Calculated properties

When a surface In atom (bonded to 4 O, and to 2 F of the adsorbate; 1.0 Å below the adsorbate-free surface's top heavy atom) beside reacted MoF6 (split into F5MoO (with O from the slab, on In) and F (on In)) on bixbyite In2O3 exposing an adsorbate-free (111) plane (adsorbate coverage of 0.56 per nm²) is calculated with r2SCAN on r2SCAN+rVV10 geometries (remark: other products may be lower), the Q_Bader of In (ground state) is 1.97 e and the Bader charge on In in the core-hole state, including the charge of the hole is 2.42 e.